Calculated properties

PBEsol gives the point defect S_Se^{×} in Zn3S2Se [R3m, rhombohedral] (24-atom supercell) an average nearest-neighbor outward relaxation at the defect site of -0.082 angstrom and a maximum change in position of a host atom of 0.095 angstrom. LDA gives the WC-type niobium nitride(11-20) surface (7.3 Å thick film) a surface energy of 3.40 J/m². PBEsol predicts that niobium titanium molybdenum sulfide (Nb2TiMoS8) [Pm, monoclinic] has an electronic density of states near the Fermi level (within about 0.4 eV) of 0.572 states/eV per atom. r2SCAN+rVV10 predicts that a (100) film of tungsten ruthenium oxide (WRuO4) (thickness ≈ 10 Å, indexed as {110} in the underlying tetragonal cell, S substituted for the outermost O) has a workfunction of 4.97 eV. PBEsol predicts that Ge substituting for In (site 1 of 3) in BiIn3O6 [R3] (1 in 9) has a lattice constant a of 5.621 angstrom, a lattice constant c of 14.63 angstrom, a mean dopant-site bond length (CN = 6) of 1.982 angstrom and an atomic volume change ΔΩ/Ω0 of -1.820 %. LDA predicts that the (11-20) facet of indium gallium phosphide (In2Ga3P5) [R3m, rhombohedral] (5.9 Å thick film) (remark: doubtful: it includes the strain energy of another functional's geometry) has a surface energy of 0.90 J/m². PBE gives TiMoWReS8 [Pmm2, orthorhombic] (remark: doubtful: it includes the strain energy of another functional's geometry) a TiMo2ReS8–TiW2ReS8 mixing energy (Pmm2 endmembers as reference) of 2.800 meV per atom. PBE+D3(BJ) gives In2SbBi [P4mm, tetragonal] a lattice constant a of 4.876 angstrom and a lattice constant c of 4.804 angstrom.